Computed values

1. PbCdSeTe [No. 156]: MACE-MPA-0+D3(BJ) (machine-learned potential) formation energy per atom -0.3 eV/atom
2. Mo2WTaP4 [No. 156]: PW91 (remark: doubtful: it includes the strain energy of another functional's geometry) formation energy per atom 0.0 eV/atom
3. Ni8Ta6Be15 [No. 225]: PBE formation energy per atom -0.4 eV/atom
4. CoMn4Li7O12 [No. 5]: PBEsol (remark: not the ground state) formation energy per atom -1.9 eV/atom
5. HfSi5N8 [No. 6]: PBEsol formation energy per atom -1.2 eV/atom
6. 1T-FeCl2, started as octahedral (1T): PBEsol (remark: doubtful: it includes the strain energy of another functional's geometry) formation energy per atom -0.8 eV/atom; vs measured: FeCl2 (lawrencite, R-3m): formation enthalpy -341.7 kJ/mol (298.15 K)
7. Cu2Th [No. 191]: r²SCAN formation energy per atom -0.2 eV/atom
8. PtSnS4 [No. 10]: r2SCAN+rVV10 formation energy per atom -0.6 eV/atom